compound & space group & theory & remark & ΔE$_{mix}$ vs. Immm In$_{3}$GaTe$_{3}$Se and Immm Al$_{3}$GaTe$_{3}$Se [meV/atom] \\
\hline
AlIn$_{2}$GaTe$_{3}$Se & Immm & r2SCAN & doubtful: the cell and its end members may not have kept one structure & 22.05 \\